Calculated properties

GGA-PBEsol gives uranium digermanide (space group Cmmm) (biaxially strained by +4.5% in the (100) plane, cell otherwise fixed) a mean distance to the closest neighbouring atom of 2.862 angstrom, a minimum first-shell coordination distance d_min of U of 2.906 angstrom and a longest center-to-vertex distance in the U coordination polyhedron of 3.566 angstrom.
r²SCAN gives V3Ru2 (space group C2/c) (on the lattice of V3Co2) a mean distance to the closest neighbouring atom of 2.373 angstrom and a mean distance between the ruthenium site and the 12 closest atoms of 2.610 angstrom.